formula  symmetry  theory  result
LaPdBi  F-43m  r²SCAN with spin-orbit coupling  split-off energy of the valence edge in r2SCAN 0.880 eV; spin splitting at the valence edge in r2SCAN 1 meV; spin splitting at the conduction edge in r2SCAN 34 meV; valley splitting of the valence edge in r2SCAN 0.000 meV
Y2C2Se  No. 12  r²SCAN+rVV10, from the optical spectrum  plasma energy of the free electrons 4.52 eV
Cs2LiAlF6  R-3m  r2SCAN  net moment 0.00 μB/atom
LiPb2InS4  No. 12  r²SCAN+rVV10  density 6.10 g/cm³; energy above competing phases 52 meV/atom; cohesive energy 3.69 eV/atom